Computed values

Q: What does DD-RSH-CAM give for a lanthanum dopant on a strontium site (LaSr) in cubic perovskite strontium titanium trioxide?
A: The distance from the La atom to its nearest neighbour, O (charge +1) is 2.69 Å, the displacement of the La atom from the lattice site (charge +1) is 0.02 Å, the distance from the La atom to its nearest neighbour, O (charge 0) is 2.57 Å and the displacement of the La atom from the lattice site (charge 0) is 0.00 Å.

Task: estimate the PBE0-D3(BJ) result for gaseous Al(CH3)2F.
Answer: dipole moment 1.94 D, HOMO energy -7.94 eV, calculated HOMO-LUMO gap 7.37 eV, zero-point energy 192.1 kJ/mol and standard entropy at 298 K 341 J/(mol K)

Task: estimate the r2SCAN+rVV10 result for the reaction Ta(NMe2)5 → C10H29N5Ta* + H* (by C-H scission; Ta(NMe2)5 = pentakis(dimethylamido)tantalum) at a full inhibitor layer of acetic acid (bound by AcOH → C2H3O2* + ½ H2; 6.7 per nm²), less one molecule per cell, on bare (111) face of copper (1.48 nm² supercell) (remark: the inhibitors move aside, over an unknown barrier).
Answer: Bader charge of the reacting C atom at the transition state 0.54 e and Bader charge of the reacting H atom at the transition state -0.22 e

Task: estimate the DFT-r2SCAN result for Al on La's site next to interstitial O in hexagonal La2O3 in P-3m1 (in its lowest form at each charge) (remark: the supercell may bias an open shell's anisotropy; not checked against measurements).
Answer: lowest principal value of the elastic dipole (positive if it expands the crystal) (charge +1, Fermi level at the valence band top) -11.2 eV, middle principal value of the elastic dipole (positive if it expands the crystal) (charge +1, Fermi level at the valence band top) -4.6 eV and highest principal value of the elastic dipole (positive if it expands the crystal) (charge +1, Fermi level at the valence band top) 5.9 eV

Task: estimate the CCSD(T)//ωB97X-D3(BJ) result for dissociative ionization of gas-phase HCOCl by electron impact to give CHCl⁺ + O + 2e⁻ (remark: not checked against measurements).
Answer: thermochemical threshold energy at 0 K 16.83 eV

Q: What does LC-ωPBE-D3(BJ)/SMD//B3LYP-D4 give for the aqueous cleavage of the Si-O bond of Si(CH3)3-OSi(OH)3 (a cluster model of a silylated oxide or low-k film) by HF with H3PO4 (3 additional explicit water molecules, 1 M preassociated etchant, direct pathway without adduct formation) (remark: this method missed its lab check; the change with temperature is unreliable)?
A: The log10 of the Eyring rate per bond in s⁻¹ (80 °C, 1 mol/L of preassociated etchant) is -2.5 and the log10 of the Eyring rate per bond in s⁻¹ (160 °C, 1 mol/L of preassociated etchant) is -1.6.

Task: estimate the rev-vdW-DF2 with HSE06 band edges result for an yttrium dopant on a niobium site (YNb) in trigonal lithium metaniobate (using elemental reference phases for the atomic chemical potentials) (remark: not checked against measurements).
Answer: formation energy with Fermi level in mid gap 0.97 eV and most stable charge with Fermi level in mid gap -2 e

Q: What does HSE06 (relaxed in HSE06) give for an interstitial O2 in amorphous InGaZnO_x (In:Ga:Zn = 10:1:1) (adjacent to a void, where the charge 0 state is a triplet O2 molecule with one O bound to In (2.43 Å) and one bound to no metal) (remark: a learned potential made the glass; not checked against measurements, and a related check on crystals missed; one site in one model)?
A: The effective correlation energy U is 0.33 eV.

Task: estimate the ωB97M-V without VV10//ωB97X-D3(BJ) result for gaseous NiCl2(thf) (name: dichloro(tetrahydrofuran)nickel) (remark: not checked against measurements).
Answer: mean static electronic polarizability 15.7 Å³

Q: What does rev-vdW-DF2 give for AlMe3 adsorbed on bare cubic TaN(100), distorted (molecularly adsorbed at 0.65 per nm²) (remark: the same calculation in r2SCAN+rVV10 missed its lab check; the thin slab distorts; counts from the monomer, though the vapour can be largely dimers; the surface is metastable, as it has a lower form)?
A: The adsorption energy (negative if bound) is -2.05 eV.

Task: estimate the ωB97M-V/SMD//B3LYP-D4 result for the aqueous cleavage of the Si-O bond of Si(OH)2-O in the ring Si(OH)2O(Si(OH)2O)3 (a cluster model of SiO2) by HF2⁻ (3 further explicit waters, etchant at 1 mol/L, associative path) (remark: this method missed its lab check).
Answer: electronic energy of the reactant complex relative to the separated reactants -99.7 kJ/mol, electronic energy of the first transition state relative to the separated reactants (Si-F forms and H transfer) -59.7 kJ/mol, electronic energy of the first intermediate relative to the separated reactants (adduct) -89.9 kJ/mol, electronic energy of the second transition state relative to the separated reactants (H transfer) -69.0 kJ/mol, electronic energy of the second intermediate relative to the separated reactants (adduct) -72.6 kJ/mol and electronic energy of the third transition state relative to the separated reactants (H transfer) -64.5 kJ/mol

Q: What does HSE06 on r2SCAN geometries give for an O atom (bonded to 1 Ga and 2 Zn; 3.91 Å from the defect) at an O vacancy holding two H (charge 0; as two H on metals; the missing O was bonded to 1 Ga and 3 Zn; nearest metals Zn at 1.6 Å, Ga at 1.9 Å, Zn at 1.9 Å, Zn at 3.0 Å and Zn at 3.2 Å) in a-Ga-Zn-O (cation ratio Ga:Zn = 1:2) (remark: such values missed their lab check; a learned potential made the glass)?
A: The quadrupole coupling C_Q of ¹⁷O is 4.55 MHz.

Q: What does PBEsol (partly with r2SCAN force constants) + T-matrix and Boltzmann transport give for substitutional indium (InSi) in elemental silicon (Si) (charge state -1, free-carrier scattering neglected, defect concentration 1 × 10²⁰ cm⁻³) (remark: the same calculation in r2SCAN missed its lab check on dopants that give free carriers)?
A: The lattice thermal conductivity at 200 K is 87.0 W/(m K), the lattice thermal conductivity at 400 K is 48.5 W/(m K) and the lattice thermal conductivity at 600 K is 34.2 W/(m K).

Task: estimate the rev-vdW-DF2 result for RhCl(CO)(ads) on Rh(111).
Answer: shortest bond from adsorbate Rh to surface Rh 2.50 Å, shortest bond from adsorbate C to surface Rh 1.99 Å, shortest bond from adsorbate Cl to surface Rh 2.42 Å, Rh-C bond length within the adsorbate 1.98 Å, C-O bond length within the adsorbate 1.18 Å and Rh-Cl bond length within the adsorbate 2.34 Å

Q: What does ωB97M-V//ωB97X-D3(BJ) give for gaseous NHCl (name: chlorohydridonitrogen)?
A: The change in the anion's energy on relaxing from the neutral's geometry is -0.17 eV.

Q: What does binary-encounter-Bethe (BEB) theory on Hartree-Fock orbitals with an ωB97M-V threshold give for gaseous InH(NMe2)2 (name: bis(dimethylamido)hydridoindium) (remark: not checked against measurements)?
A: The total electron-impact ionization cross section at 8 eV is 0.0817 Å², the total electron-impact ionization cross section at 10 eV is 0.612 Å², the total electron-impact ionization cross section at 12 eV is 1.38 Å², the total electron-impact ionization cross section at 15 eV is 3.09 Å², the total electron-impact ionization cross section at 20 eV is 7.17 Å² and the total electron-impact ionization cross section at 30 eV is 13.3 Å².

Q: What does CCSD(T)//ωB97X-D3(BJ) give for the gas-phase ion-pair formation e⁻ + Me2S2 → SMe⁺ + SMe⁻ + e⁻ (parent molecule: dimethyl disulfide) (remark: not checked against measurements)?
A: The thermochemical threshold energy at 0 K is 10.11 eV.

Q: What does PBE0-D3(BJ)//ωB97X-D3(BJ) give for the gas-phase dissociative ionization e⁻ + SiMe(CF3) → SiMe + CF3⁺ + 2 e⁻ (remark: not checked against measurements)?
A: The thermochemical threshold energy at 0 K is 12.02 eV.

Q: What does HISS + transition-state theory with r2SCAN prefactors give for interstitial H in amorphous Ga-Zn oxide (Ga:Zn = 1:5) (150-atom sample no. 2) (remark: a learned potential made the glass; the activation energy is too high, to judge by measurements)?
A: The activation energy of the defect's diffusivity (charge +1, 100 to 400 °C) is 1.36 eV and the log10 of the diffusivity's Arrhenius prefactor in cm²/s (charge +1, 100 to 400 °C) is -1.3.

Q: What does BEEF-vdW + harmonic transition-state theory on rescaled rev-vdW-DF2 geometries and vibrations give for outward migration of oxygen at the aluminum-terminated θ-CuAl2(001) surface (1.4 O/nm², most stable site at 2.15–5 Å depth → most stable site at depth ≤ 2.15 Å) (remark: not checked against measurements)?
A: The log10 of the rate constant in s⁻¹ (200 °C) is 1.0, the log10 of the rate constant in s⁻¹ (300 °C) is 3.1 and the log10 of the rate constant in s⁻¹ (400 °C) is 4.6.

Task: estimate the r2SCAN-D4//ωB97X-D3(BJ) result for the gas-phase ion-pair formation e⁻ + GaMe(NMe2) → Ga(NMe2)⁺ + CH3⁻ + e⁻ (remark: not checked against measurements).
Answer: thermochemical threshold energy at 0 K 8.56 eV

Task: estimate the transition-state theory on rev-vdW-DF2//r2SCAN+rVV10 result for the reaction O-H* + HfCp2Me2 → O-Hf(C5H5)Me2* + CpH (HfCp2Me2 = bis(cyclopentadienyl)dimethylhafnium) on amorphous Ta2O5 film surface with an areal OH density of 4.7/nm² (A = 1.27 nm², P = 10 Pa) (remark: this method missed its lab check on sticking probabilities; one patch of a glass that a learned potential made; the slab has a lower form; with estimated vibrations).
Answer: log10 of the rate constant of the reaction from the adsorbed state in s⁻¹ (250 °C) 0.2

Task: estimate the PBE0-D3(BJ)/SMD//B3LYP-D4 result for aqueous Si–N cleavage of the Si(NH2)(OH)2-NHSiH3 cluster model of SiN_x with water as the reactant and H3PO4 as the promoter (associative pathway, 3 additional explicit waters, etchant concentration 1 mol/L) (remark: this method missed its lab check).
Answer: Gibbs energy of the third intermediate relative to the separated reactants (adduct, 25 °C) -25.8 kJ/mol, Gibbs energy of the fourth transition state relative to the separated reactants (Si-N breaks, 25 °C) -9.2 kJ/mol and Gibbs energy of the product complex relative to the separated reactants (25 °C) -51.7 kJ/mol

Task: estimate the rev-vdW-DF2 result for the reaction cyclo[CH(SiCl)CHCHCHCH]* → cyclo[CH(Si)CHCHCHCH]* + Cl* on Mo/Si-terminated tetragonal MoSi2(110) (remark: the saddle is mainly another motion than the bond's breaking).
Answer: Cl-Si distance in the transition state (breaking bond) 2.20 Å, magnitude of the transition state's imaginary frequency (rigid slab) 29 cm-1, net Bader charge on the adsorbate in the transition state -0.39 e and zero-point correction to the forward barrier 0.00 eV

Task: estimate the ωB97M-V/SMD//B3LYP-D4 result for the reaction in water of the HF2⁻ anion with the silicon nitride model compound Si(NH2)2F-NHSiH3 to break the Si–N bond (1 further explicit water, etchant at 1 mol/L, associative path) (remark: this method missed its lab check; the change with temperature is unreliable; probably overstates the barrier, as another protonated group would leave first; with so few waters the separated reactants lie too high, so the etchant seems too reactive; ωB97M-V's Si-N barriers are far below those from measured etch rates).
Answer: Gibbs energy barrier at 80 °C (largest rise from the reactants or any minimum reached first) 50.1 kJ/mol and log10 of the Eyring rate per bond in s⁻¹ (80 °C, 1 mol/L of etchant) 5.5

Q: What does PBEsol on HSE06 geometries give for interstitial Zr in monoclinic ZrO2 in P21/c (charge +3, spin 1/2, about C1 symmetry, nucleus: Zr with 7 O at 2.03 to 2.38 Å and 1 Zr at 2.57 Å, part of the defect and with the most spin) (remark: hardly checked against measurements for such a metal; the orbital term is left out, and may be large; the isotropic part lacks core polarization)?
A: The axial ⁹¹Zr hyperfine coupling b (A∥ = a + 2b) is -17.5 MHz.

Task: estimate the harmonic transition-state theory on RPBE//rev-vdW-DF2 result for the reaction Si2H6* → SiH3SiH2* + H* on Si-terminated CoSi2(111) precovered with 3.6 CO per nm² (surface cell area 1.12 nm²) (remark: the reactant is unbound in this method, so this means little).
Answer: log10 of the forward rate constant in s⁻¹ (200 °C) 2.9, log10 of the forward rate constant in s⁻¹ (300 °C) 4.4 and log10 of the forward rate constant in s⁻¹ (400 °C) 5.5

Q: What does rev-vdW-DF2 give for the reaction O3* → O2* + O* on Ru(10-15) (remark: this method missed its lab check; it probably has a faster way to split; no saddle, as the path falls straight to the products; further bonds break past the saddle)?
A: The energy of the proposed path's top above the adsorbed reactant is 0.19 eV and the energy of the proposed path's top relative to the gas-phase reactant is -3.82 eV.

Q: What does ωB97M-V//ωB97X-D3(BJ) give for the gas-phase dissociative electron attachment e⁻ + Si(NH2)(OMe)2 → Si(NH2)(OMe) + OCH3⁻ (remark: not checked against measurements)?
A: The thermochemical threshold energy at 0 K is 1.12 eV.

Q: What does RPBE//rev-vdW-DF2 give for SiH2Cl2_ads → SiH2Cl_ads + Cl_ads on silicon-terminated Mo3Si(110) (remark: not checked against measurements)?
A: The reaction energy (each species adsorbed separately) is 0.17 eV.

Task: estimate the CCSD(T)//ωB97X-D3(BJ) result for the gas-phase ion-pair formation e⁻ + SbH2(NMe2) → SbH(NMe2)⁺ + H⁻ + e⁻ (remark: not checked against measurements).
Answer: thermochemical threshold energy at 0 K 8.58 eV

Q: What does r2SCAN+rVV10 give for SiH3Cl adsorbed on a bare NiAl(110) slab (coverage 1.08 per nm², reacted: split into SiH3 (on Ni) and Cl (on Al and Ni), 1 Si-Cl bond opened) (remark: this method missed its lab check; other products may be lower)?
A: The reactive adsorption energy from the gas (negative if exothermic) is -1.44 eV.